bare Cu(111) slab, tricarbonyl(1,3-cyclohexadiene)ruthenium adsorbed on a full inhibitor layer of 3-hexyne (bound by hexyne → C6H9* + ½ H2; 2.7 per nm²), less one molecule per cell,, 1.48 nm² periodic slab, gas held at 10 Pa
functional: transition-state theory on optB88-vdW//r2SCAN+rVV10
remark: not checked against measurements; the inhibitors move aside, over an unknown barrier; with estimated vibrations
log10 of the equilibrium fractional coverage by the intact molecule at 250 °C, ignoring reactions: -5.4

amorphous SiO2 with 4.1 OH per nm², tris(tert-butoxy)(hydroxy)silane adsorbed on a full inhibitor layer of (dimethylamino)trimethylsilane (bound by SiMe3(NMe2) + H* → SiC3H9* + C2H7N; 2.8 per nm²), 1.45 nm² cell, gas at 10 Pa
functional: transition-state theory on rev-vdW-DF2//r2SCAN+rVV10
remark: not checked against measurements; one patch of a glass that a learned potential made; the slab has a lower form; with estimated vibrations
log10 of the equilibrium fractional coverage by the intact molecule at 250 °C, ignoring reactions: -10.1

bare W(110) slab, H2 adsorbed on a full inhibitor layer of CF3COOH (bound by CF3COOH → C2OF3* + O* + ½ H2; 3.4 per nm²), 1.48 nm² periodic slab, gas held at 10 Pa
functional: transition-state theory on r2SCAN+rVV10
remark: this method missed its lab check on layers' densities and losses
log10 of the equilibrium fractional coverage by the intact molecule at 250 °C, ignoring reactions: -9.6

TiN(111) covered by a complete O layer continuing the N sublattice, with H on one third of the O atoms, bis(tert-butylimido)bis(dimethylamido)molybdenum adsorbed, 1.62 nm² periodic slab, gas held at 10 Pa
functional: transition-state theory on rev-vdW-DF2//r2SCAN+rVV10
remark: not checked against measurements
log10 of the equilibrium fractional coverage by the intact molecule at 250 °C, ignoring reactions: -5.3

m-HfO2(-111) with surface hydroxyls present as bridging OH (2.3 nm⁻²) and terminal OH (2.3 nm⁻²), tetrakis(dimethylamido)hafnium adsorbed on a full inhibitor layer of aniline (bound by aniline + OH* → C6H6N* + H2O; 4.6 per nm²), 1.31 nm² periodic slab, gas held at 10 Pa
functional: transition-state theory on rev-vdW-DF2//r2SCAN+rVV10
remark: not checked against measurements; with estimated vibrations
log10 of the equilibrium fractional coverage by the intact molecule at 250 °C, ignoring reactions: -10.8

amorphous Si3N4 with surface densities of 4.3 NH2 and 4.3 NH per nm², tricarbonyl(trimethylenemethane)ruthenium adsorbed on a full inhibitor layer of octylphosphonic acid (bound by OctPO3H2 + NH2* → PC8H18O3* + NH3; 4.3 per nm²), less one molecule per cell,, 1.16 nm² periodic slab, gas held at 10 Pa
functional: transition-state theory on optB88-vdW//r2SCAN+rVV10
remark: not checked against measurements; energies may be too low, as the slab itself rearranged; one patch of a glass that a learned potential made; the reference layer relaxed to a lower form; the slab has a lower form; with estimated vibrations
log10 of the equilibrium fractional coverage by the intact molecule at 250 °C, ignoring reactions: -5.4

Mo(110)-(2×1)-O (0.5 ML, threefold hollow sites), MoO2Cl2 adsorbed on a full inhibitor layer of aniline (bound by aniline → C6H6N* + ½ H2; 3.9 per nm²), 1.82 nm² periodic slab, gas held at 10 Pa
functional: transition-state theory on optB88-vdW//r2SCAN+rVV10
remark: not checked against measurements; with estimated vibrations
log10 of the equilibrium fractional coverage by the intact molecule at 400 °C, ignoring reactions: -8.7

bare Ru(0001) slab, triisobutylaluminium adsorbed on a full inhibitor layer of (dimethylamino)trimethylsilane (bound by SiMe3(NMe2) → SiC5H14N* + ½ H2; 1.9 per nm²), less one molecule per cell,, 1.57 nm² periodic slab, gas held at 10 Pa
functional: transition-state theory on rev-vdW-DF2//r2SCAN+rVV10
remark: not checked against measurements; with estimated vibrations
log10 of the equilibrium fractional coverage by the intact molecule at 250 °C, ignoring reactions: 0.0

distorted cubic TaN(100), bare, HfCl4 adsorbed on a full inhibitor layer of acetic acid (bound by AcOH → C2H3O2* + ½ H2; 5.2 per nm²), 1.54 nm² periodic slab, gas held at 10 Pa
functional: transition-state theory on rev-vdW-DF2//r2SCAN+rVV10
remark: not checked against measurements; its electronic state is in doubt; the ideal slab's distortion is peculiar to this cell; with estimated vibrations
log10 of the equilibrium fractional coverage by the intact molecule at 250 °C, ignoring reactions: -10.5